Calculated properties

compound & symmetry & functional & effective mass of electrons [m₀] \\
\hline
C18H30N4S2 & P-1 & r²SCAN+rVV10 & 2.20 \\
Ag3Br2Cl & P3m1 & r²SCAN+rVV10 & 0.27 \\
brianite (CaMgNa2O8P2) & - & DFT (r2SCAN) & 0.49 \\
NpH3CPO5 & P-1 & r²SCAN+rVV10 & 9.20 \\
C4H2N3S2 & P-1 & r²SCAN+rVV10 & 2.40 \\
nickel indium sulfide NiIn10S10 & Pbam & DFT (r2SCAN) & 0.15 \\
silver manganese fluoride Ag2MnF5 & C2/c & r²SCAN+U & 9.00 \\
C15H19NO2 & P-1 & r²SCAN+rVV10 & 12.00 \\